At the dielectric-dependent PBE0 level, amorphous B0.8Ba0.2O1.02N0.25 on 4H-SiC (remark: a learned potential made the glass) shows a calculated insulator bandgap E$_{g}$ of 7.32 eV.